First-principles data

| formula | case | method | remark | result |
|---|---|---|---|---|
| amorphous ternary oxide containing gallium and zinc in a mole ratio of 5 to 1 | H atom (neighbours Ga at 1.56 Å (which has 3 O), Zn at 1.98 Å (4 O), Zn at 2.03 Å (4 O); nearest O at 2.36 and 2.45 Å) at an O vacancy holding one H (charge 0; as H on metal; the missing O was bonded to 2 Ga and 2 Zn; nearest metals Zn at 1.8 Å, Ga at 1.9 Å, Zn at 2.2 Å, Ga at 2.3 Å and Ga at 3.2 Å) | HSE06 on r²SCAN geometries | not checked against measurements; a learned potential made the glass; this form is never the stable one in HSE06 | isotropic hyperfine coupling a_iso(¹H) 9.3 MHz; smallest-magnitude principal value of the ¹H hyperfine tensor 8.1 MHz; intermediate-magnitude principal value of the ¹H hyperfine tensor 8.6 MHz; largest-magnitude eigenvalue of the ¹H hyperfine matrix 11.2 MHz |
| amorphous ternary oxide containing indium and gallium in a mole ratio of 1 to 1 | H atom (neighbours In at 2.44 Å (which has 5 O); nearest O at 2.69 and 2.73 Å; H at 0.760 Å) at an O vacancy holding two H (charge +1; as H2; the missing O was bonded to 1 In and 2 Ga; nearest metals Ga at 1.8 Å, In at 2.1 Å, Ga at 3.0 Å, Ga at 3.0 Å and Ga at 3.2 Å) | r²SCAN | not checked against measurements; a learned potential made the glass; it may ionize in a larger cell; this form is never the stable one in HSE06 | isotropic hyperfine coupling a_iso(¹H) -5.2 MHz; smallest-magnitude principal value of the ¹H hyperfine tensor 8.5 MHz; intermediate-magnitude principal value of the ¹H hyperfine tensor -11.4 MHz; largest-magnitude eigenvalue of the ¹H hyperfine matrix -12.6 MHz |
| amorphous multicomponent oxide with In, Ga and Zn cations in a mole ratio of 1:4:1 | H that isn't a hydroxyl's at an O vacancy holding one H (charge 0; with one electron trapped on metals) | HSE06 on r²SCAN geometries | not checked against measurements; a learned potential made the glass; such forms are almost never the stable ones; some sites may ionize in a larger cell; some sites aren't minima in HSE06 | average isotropic ¹H hyperfine coupling constant over 8 sites 62 MHz; lowest ¹H A_iso among 8 sites 1 MHz; maximum isotropic ¹H hyperfine coupling constant over 8 sites 282 MHz; 1σ(A_iso) for ¹H over 8 sites 97 MHz |
| amorphous ternary oxide containing indium and gallium in a mole ratio of 1 to 5 | H atom (nearest O at 0.994 and 2.52 Å; its O has Ga at 1.86 Å (which has 5 O), In at 2.14 Å (5 O)) at interstitial H (charge 0; as a hydroxyl; nearest metals Ga at 2.1 Å, Ga at 2.4 Å, In at 2.7 Å, Ga at 2.7 Å and Ga at 3.3 Å) | LAK on r²SCAN geometries | not checked against measurements; a learned potential made the glass; this form is never the stable one in HSE06 | isotropic hyperfine coupling a_iso(¹H) -18.7 MHz; smallest-magnitude principal value of the ¹H hyperfine tensor 29.0 MHz; intermediate-magnitude principal value of the ¹H hyperfine tensor -39.3 MHz; largest-magnitude eigenvalue of the ¹H hyperfine matrix -45.6 MHz |
| amorphous Ga-Zn oxide (Ga:Zn = 1:1) | H atom (neighbours Ga at 1.70 Å (which has 3 O), Ga at 1.75 Å (2 O); nearest O at 2.72 and 2.80 Å) at an O vacancy holding one H (charge 0; as H on metal; the missing O was bonded to 2 Ga and 1 Zn; nearest metals Ga at 1.6 Å, Ga at 1.9 Å, Zn at 2.5 Å, Zn at 3.0 Å and Zn at 3.3 Å) | r²SCAN | not checked against measurements; a learned potential made the glass; this form is never the stable one in HSE06 | isotropic hyperfine coupling a_iso(¹H) 121 MHz; smallest-magnitude principal value of the ¹H hyperfine tensor 114 MHz; intermediate-magnitude principal value of the ¹H hyperfine tensor 115 MHz; largest-magnitude eigenvalue of the ¹H hyperfine matrix 133 MHz |
| non-crystalline InGaZnO4 | H atom (neighbours Zn at 1.75 Å (which has 3 O), In at 2.13 Å (5 O); nearest O at 2.59 and 2.70 Å; H at 1.91 Å) at an O vacancy holding two H (charge +1; as two H on metals; the missing O was bonded to 3 In and 1 Zn; nearest metals Zn at 1.7 Å, In at 2.3 Å, In at 2.3 Å, In at 2.5 Å and Zn at 3.0 Å) | LAK on r²SCAN geometries | a learned potential made the glass; the structure isn't a minimum in HSE06; this form is never the stable one in HSE06 | isotropic hyperfine coupling a_iso(¹H) 526 MHz; smallest-magnitude principal value of the ¹H hyperfine tensor 524 MHz; intermediate-magnitude principal value of the ¹H hyperfine tensor 526 MHz; largest-magnitude eigenvalue of the ¹H hyperfine matrix 529 MHz |
| amorphous multicomponent oxide with In, Ga and Zn cations in a mole ratio of 1:3:6 | H atom (neighbours Ga at 1.78 Å (which has 5 O); nearest O at 2.40 and 2.46 Å) with the most spin in its sphere at interstitial H (charge 0; as H on metal; nearest metals Ga at 1.8 Å, Ga at 2.5 Å, Zn at 2.7 Å, Zn at 3.1 Å and Zn at 3.3 Å) | HSE06 on r²SCAN geometries | a learned potential made the glass; this form is never the stable one in HSE06 | isotropic hyperfine coupling a_iso(¹H) 1040 MHz; smallest-magnitude principal value of the ¹H hyperfine tensor 1035 MHz; intermediate-magnitude principal value of the ¹H hyperfine tensor 1038 MHz; largest-magnitude eigenvalue of the ¹H hyperfine matrix 1046 MHz |
| amorphous multicomponent oxide with In, Ga and Zn cations in a mole ratio of 2:1:3 | H atom (neighbours In at 1.93 Å (which has 5 O), In at 2.00 Å (5 O); nearest O at 2.54 and 2.59 Å) at an O vacancy holding one H (charge 0; as H on metal; the missing O was bonded to 3 In and 1 Zn; nearest metals In at 2.0 Å, In at 2.1 Å, Zn at 2.4 Å, Zn at 3.2 Å and Zn at 3.2 Å) | LAK on r²SCAN geometries | not checked against measurements; a learned potential made the glass; it may ionize in a larger cell; this form is never the stable one in HSE06 | isotropic hyperfine coupling a_iso(¹H) 13.5 MHz; smallest-magnitude principal value of the ¹H hyperfine tensor 12.7 MHz; intermediate-magnitude principal value of the ¹H hyperfine tensor 12.8 MHz; largest-magnitude eigenvalue of the ¹H hyperfine matrix 14.9 MHz |
| amorphous ternary oxide containing indium and zinc in a mole ratio of 1 to 2 | H atom (neighbours Zn at 1.69 Å (which has 4 O), Zn at 1.80 Å (4 O); nearest O at 2.32 and 2.52 Å) at interstitial H (charge 0; as H on metal; nearest metals Zn at 1.7 Å, Zn at 1.8 Å, Zn at 2.9 Å, In at 3.1 Å and Zn at 3.2 Å) | r²SCAN | a learned potential made the glass; this form is never the stable one in HSE06 | isotropic hyperfine coupling a_iso(¹H) 508 MHz; smallest-magnitude principal value of the ¹H hyperfine tensor 506 MHz; intermediate-magnitude principal value of the ¹H hyperfine tensor 507 MHz; largest-magnitude eigenvalue of the ¹H hyperfine matrix 509 MHz |
| amorphous ternary oxide containing indium and zinc in a mole ratio of 5 to 1 | H atom (neighbours Zn at 1.85 Å (which has 4 O); nearest O at 2.18 and 2.38 Å) with the most spin in its sphere at interstitial H (charge 0; as H on metal; nearest metals Zn at 1.9 Å, Zn at 2.8 Å, Zn at 3.0 Å, In at 3.0 Å and In at 3.1 Å) | r²SCAN | a learned potential made the glass; this form is never the stable one in HSE06 | isotropic hyperfine coupling a_iso(¹H) 1118 MHz; smallest-magnitude principal value of the ¹H hyperfine tensor 1115 MHz; intermediate-magnitude principal value of the ¹H hyperfine tensor 1119 MHz; largest-magnitude eigenvalue of the ¹H hyperfine matrix 1121 MHz |
| amorphous multicomponent oxide with In, Ga and Zn cations in a mole ratio of 1:1:2 | H atom (neighbours Ga at 1.69 Å (which has 3 O), Zn at 1.85 Å (3 O), Zn at 1.92 Å (3 O); nearest O at 2.55 and 2.73 Å) at an O vacancy holding one H (charge 0; as H on metal; the missing O was bonded to 1 Ga and 3 Zn; nearest metals Zn at 1.8 Å, Ga at 1.8 Å, Zn at 2.9 Å, Zn at 3.4 Å and Zn at 3.4 Å) | HSE06 on r²SCAN geometries | not checked against measurements; a learned potential made the glass; this form is never the stable one in HSE06 | isotropic hyperfine coupling a_iso(¹H) 3.2 MHz; smallest-magnitude principal value of the ¹H hyperfine tensor 1.9 MHz; intermediate-magnitude principal value of the ¹H hyperfine tensor 2.2 MHz; largest-magnitude eigenvalue of the ¹H hyperfine matrix 5.5 MHz |
| amorphous Ga2O3 | H atom (nearest O at 0.979 and 2.42 Å; its O has Ga at 2.11 Å (which has 5 O), Ga at 2.13 Å (5 O), Ga at 2.24 Å (6 O)) at interstitial H (charge 0; as a hydroxyl; nearest metals Ga at 2.2 Å, Ga at 2.6 Å, Ga at 2.7 Å, Ga at 2.7 Å and Ga at 2.7 Å) | HSE06 on r²SCAN geometries | not checked against measurements; a learned potential made the glass; this form is never the stable one in HSE06 | isotropic hyperfine coupling a_iso(¹H) -21.5 MHz; smallest-magnitude principal value of the ¹H hyperfine tensor 14.5 MHz; intermediate-magnitude principal value of the ¹H hyperfine tensor -36.4 MHz; largest-magnitude eigenvalue of the ¹H hyperfine matrix -42.5 MHz |
| amorphous multicomponent oxide with In, Ga and Zn cations in a mole ratio of 4:1:1 | H atom (neighbours Zn at 1.75 Å (which has 4 O), Ga at 1.80 Å (4 O), In at 2.40 Å (4 O); nearest O at 2.52 and 2.55 Å) at an O vacancy holding one H (charge 0; as H on metal; the missing O was bonded to 2 In, 1 Ga and 1 Zn; nearest metals Zn at 1.9 Å, In at 1.9 Å, Zn at 2.7 Å, In at 2.7 Å and In at 3.5 Å) | LAK on r²SCAN geometries | not checked against measurements; a learned potential made the glass; it may ionize in a larger cell; this form is never the stable one in HSE06 | isotropic hyperfine coupling a_iso(¹H) 31.6 MHz; smallest-magnitude principal value of the ¹H hyperfine tensor 30.0 MHz; intermediate-magnitude principal value of the ¹H hyperfine tensor 30.2 MHz; largest-magnitude eigenvalue of the ¹H hyperfine matrix 34.6 MHz |
| amorphous In-Ga oxide (In:Ga = 1:2) | H atom (neighbours Ga at 1.58 Å (which has 3 O), In at 2.20 Å (5 O); nearest O at 2.69 and 2.73 Å) at an O vacancy holding one H (charge 0; as H on metal; the missing O was bonded to 2 In and 1 Ga; nearest metals Ga at 1.6 Å, In at 2.2 Å, In at 2.7 Å, Ga at 3.1 Å and Ga at 3.4 Å) | HSE06 on r²SCAN geometries | not checked against measurements; a learned potential made the glass; this form is never the stable one in HSE06 | isotropic hyperfine coupling a_iso(¹H) 28.8 MHz; smallest-magnitude principal value of the ¹H hyperfine tensor 25.4 MHz; intermediate-magnitude principal value of the ¹H hyperfine tensor 26.9 MHz; largest-magnitude eigenvalue of the ¹H hyperfine matrix 34.1 MHz |
| amorphous multicomponent oxide with In, Ga and Zn cations in a mole ratio of 2:1:2 | H atom (neighbours Zn at 1.75 Å (which has 4 O), Zn at 1.82 Å (3 O); nearest O at 2.33 and 2.44 Å) with the most spin in its sphere at interstitial H (charge 0; as H on metal; nearest metals Zn at 1.7 Å, Zn at 1.8 Å, In at 2.9 Å, In at 3.3 Å and In at 3.5 Å) | r²SCAN | a learned potential made the glass; the structure isn't a minimum in HSE06; this form is never the stable one in HSE06 | isotropic hyperfine coupling a_iso(¹H) 749 MHz; smallest-magnitude principal value of the ¹H hyperfine tensor 746 MHz; intermediate-magnitude principal value of the ¹H hyperfine tensor 748 MHz; largest-magnitude eigenvalue of the ¹H hyperfine matrix 753 MHz |
| amorphous ternary oxide containing indium and zinc in a mole ratio of 1 to 3 | H atom (neighbours Zn at 1.67 Å (which has 2 O), Zn at 1.77 Å (4 O); nearest O at 2.30 and 2.66 Å) at an O vacancy holding two H (charge +1; as two H on metals; the missing O was bonded to 4 Zn; nearest metals Zn at 1.7 Å, Zn at 2.0 Å, Zn at 2.5 Å, Zn at 3.2 Å and Zn at 3.5 Å) | LAK on r²SCAN geometries | a learned potential made the glass; the structure isn't a minimum in HSE06; this form is never the stable one in HSE06 | isotropic hyperfine coupling a_iso(¹H) 349 MHz; smallest-magnitude principal value of the ¹H hyperfine tensor 347 MHz; intermediate-magnitude principal value of the ¹H hyperfine tensor 348 MHz; largest-magnitude eigenvalue of the ¹H hyperfine matrix 352 MHz |
| amorphous ternary oxide containing gallium and zinc in a mole ratio of 1 to 5 | H that isn't a hydroxyl's at interstitial H (charge 0; with a neutral H atom or a hole on O) | r²SCAN | a learned potential made the glass; such forms are almost never the stable ones; some sites aren't minima in HSE06; some sites ionize in HSE06 | average isotropic ¹H hyperfine coupling constant over 9 sites 502 MHz; lowest ¹H A_iso among 9 sites 287 MHz; maximum isotropic ¹H hyperfine coupling constant over 9 sites 671 MHz; 1σ(A_iso) for ¹H over 9 sites 144 MHz |
| amorphous ternary oxide containing indium and zinc in a mole ratio of 2 to 1 | H atom (neighbours Zn at 1.85 Å (which has 4 O), Zn at 1.89 Å (5 O); nearest O at 2.27 and 2.36 Å) with the most spin in its sphere at interstitial H (charge 0; as H on metal; nearest metals Zn at 1.8 Å, Zn at 1.9 Å, Zn at 2.4 Å, In at 2.6 Å and In at 2.9 Å) | r²SCAN | a learned potential made the glass; the structure isn't a minimum in HSE06; this form is never the stable one in HSE06 | isotropic hyperfine coupling a_iso(¹H) 823 MHz; smallest-magnitude principal value of the ¹H hyperfine tensor 822 MHz; intermediate-magnitude principal value of the ¹H hyperfine tensor 824 MHz; largest-magnitude eigenvalue of the ¹H hyperfine matrix 824 MHz |
| amorphous ternary oxide containing gallium and zinc in a mole ratio of 2 to 1 | H atom (neighbours Ga at 1.56 Å (which has 3 O), Zn at 1.95 Å (4 O); nearest O at 2.40 and 2.62 Å) at an O vacancy holding one H (charge 0; as H on metal; the missing O was bonded to 2 Ga and 1 Zn; nearest metals Zn at 1.6 Å, Ga at 1.9 Å, Ga at 2.2 Å, Zn at 3.3 Å and Zn at 3.6 Å) | LAK on r²SCAN geometries | not checked against measurements; a learned potential made the glass; this form is never the stable one in HSE06 | isotropic hyperfine coupling a_iso(¹H) 6.7 MHz; smallest-magnitude principal value of the ¹H hyperfine tensor 5.1 MHz; intermediate-magnitude principal value of the ¹H hyperfine tensor 5.9 MHz; largest-magnitude eigenvalue of the ¹H hyperfine matrix 9.1 MHz |
| amorphous multicomponent oxide with In, Ga and Zn cations in a mole ratio of 2:3:1 | H atom (neighbours In at 1.80 Å (which has 4 O), Zn at 1.92 Å (4 O); nearest O at 2.66 and 2.70 Å) at an O vacancy holding one H (charge 0; as H on metal; the missing O was bonded to 1 In, 1 Ga and 1 Zn; nearest metals In at 1.9 Å, Zn at 2.1 Å, Ga at 2.3 Å, In at 3.3 Å and In at 3.4 Å) | r²SCAN | not checked against measurements; a learned potential made the glass; it may ionize in a larger cell; this form is never the stable one in HSE06 | isotropic hyperfine coupling a_iso(¹H) 197 MHz; smallest-magnitude principal value of the ¹H hyperfine tensor 194 MHz; intermediate-magnitude principal value of the ¹H hyperfine tensor 195 MHz; largest-magnitude eigenvalue of the ¹H hyperfine matrix 204 MHz |
| amorphous multicomponent oxide with In, Ga and Zn cations in a mole ratio of 3:1:2 | H atom (neighbours Zn at 1.69 Å (which has 3 O), Zn at 1.96 Å (4 O); nearest O at 2.34 and 2.52 Å) with the most spin in its sphere at an O vacancy holding two H (charge +1; as two H on metals; the missing O was bonded to 2 In, 1 Ga and 1 Zn; nearest metals In at 2.1 Å, In at 2.1 Å, Ga at 2.3 Å, Zn at 2.8 Å and Ga at 3.3 Å) | LAK on r²SCAN geometries | a learned potential made the glass; this form is never the stable one in HSE06 | isotropic hyperfine coupling a_iso(¹H) 809 MHz; smallest-magnitude principal value of the ¹H hyperfine tensor 807 MHz; intermediate-magnitude principal value of the ¹H hyperfine tensor 809 MHz; largest-magnitude eigenvalue of the ¹H hyperfine matrix 811 MHz |
| amorphous multicomponent oxide with In, Ga and Zn cations in a mole ratio of 1:2:1 | H atom (no metal; nearest O at 2.42 and 2.93 Å; H at 0.748 Å) at an O vacancy holding two H (charge +1; as H2; the missing O was bonded to 1 In, 1 Ga and 1 Zn; nearest metals Ga at 2.0 Å, Zn at 2.0 Å, In at 2.9 Å, Ga at 3.1 Å and Ga at 3.2 Å) | LAK on r²SCAN geometries | not checked against measurements; a learned potential made the glass; this form is never the stable one in HSE06 | isotropic hyperfine coupling a_iso(¹H) 4.8 MHz; smallest-magnitude principal value of the ¹H hyperfine tensor -1.2 MHz; intermediate-magnitude principal value of the ¹H hyperfine tensor 1.8 MHz; largest-magnitude eigenvalue of the ¹H hyperfine matrix 13.7 MHz |
| amorphous multicomponent oxide with In, Ga and Zn cations in a mole ratio of 1:3:2 | H atom (neighbours Zn at 1.79 Å (which has 4 O), Ga at 1.95 Å (5 O); nearest O at 2.37 and 2.49 Å) at interstitial H (charge 0; as H on metal; nearest metals Zn at 1.8 Å, Ga at 1.9 Å, Ga at 2.8 Å, Ga at 2.8 Å and Zn at 3.1 Å) | LAK on r²SCAN geometries | a learned potential made the glass; this form is never the stable one in HSE06 | isotropic hyperfine coupling a_iso(¹H) 721 MHz; smallest-magnitude principal value of the ¹H hyperfine tensor 719 MHz; intermediate-magnitude principal value of the ¹H hyperfine tensor 720 MHz; largest-magnitude eigenvalue of the ¹H hyperfine matrix 725 MHz |
| amorphous multicomponent oxide with In, Ga and Zn cations in a mole ratio of 3:2:1 | H atom (no metal; nearest O at 2.77 and 2.83 Å; H at 0.766 Å) at an O vacancy holding two H (charge +1; as H2; the missing O was bonded to 2 In, 1 Ga and 1 Zn; nearest metals Ga at 2.0 Å, Zn at 2.6 Å, In at 2.8 Å, In at 3.1 Å and In at 3.6 Å) | r²SCAN | not checked against measurements; a learned potential made the glass; it may ionize in a larger cell; this form is never the stable one in HSE06 | isotropic hyperfine coupling a_iso(¹H) -28.1 MHz; smallest-magnitude principal value of the ¹H hyperfine tensor -1.1 MHz; intermediate-magnitude principal value of the ¹H hyperfine tensor -41.4 MHz; largest-magnitude eigenvalue of the ¹H hyperfine matrix -41.8 MHz |